DFT results

[r²SCAN+rVV10] hydroxylated α-Al2O3(0001) slab carrying 15.3 bridging OH groups per square nanometer of surface, surface O atom (bonded to H, and to Sn of the adsorbate; 3.2 Å above the adsorbate-free surface's top heavy atom) beside reacted SnF4 (split into F3HOSn (with OH from the slab, on O) and F (on Al)), surface concentration Γ = 0.73 nm⁻² (remark: other products may be lower): bond length O-H = 0.96 Å, bond length O-Sn (to the adsorbate) = 1.94 Å
[r²SCAN+rVV10] (101) surface of α-cristobalite SiO2 with a single-silanol density of 4.9 nm⁻², surface O atom (bonded to H and Si, and to Hf of the adsorbate; level with the adsorbate-free surface's top heavy atom) beside the adsorbed product of the step O-Hf(C5H5)(NMe2)2* + H2O → O-Hf(NMe2)2(OH)* + CpH (earlier: HfCp(NMe2)3 binds at O-H and loses NMe2 as HNMe2), surface concentration Γ = 0.61 nm⁻² (remark: the product may have lower forms): bond length O-H = 0.97 Å, bond length O-Si = 1.66 Å, bond length O-Hf (to the adsorbate) = 2.39 Å
[r²SCAN+rVV10] amorphous HfO2 with 6.7 OH groups/nm², surface O atom (bonded to H and 2 Hf; 1.3 Å below the surface's top heavy atom; one of 5 alike) (remark: one small patch, and a learned potential made the glass): bond length O-H = 0.96 Å, shortest bond length O-Hf = 2.10 Å, longest bond length O-Hf = 2.20 Å
[r²SCAN+rVV10] amorphous InGaZnO4 with 6.9 OH per nm², surface O atom (bonded to H and Ga, and to Zr of the adsorbate; 0.9 Å below the adsorbate-free surface's top heavy atom) beside intact adsorbed Zr(NMe2)4, coverage 0.86 per nm² (remark: one small patch, and a learned potential made the glass; the surface is metastable, as it has a lower form; at best metastable, as a reacted form is lower): bond length O-H = 0.96 Å, bond length O-Ga = 1.98 Å, bond length O-Zr (to the adsorbate) = 2.20 Å